{"compound": "S-decorated O vacancy near the interface of amorphous HfO₂ on amorphous In₂O₃", "system": "2.0 Å from interface 1 on the amorphous HfO₂ side", "method": "r2SCAN meta-GGA", "remark": "one site in one model; includes a wider rearrangement of the stack; the same calculation in HSE06 missed its lab check", "transition level above valence band of amorphous In2O3 (+6/+2) [eV]": 1.10}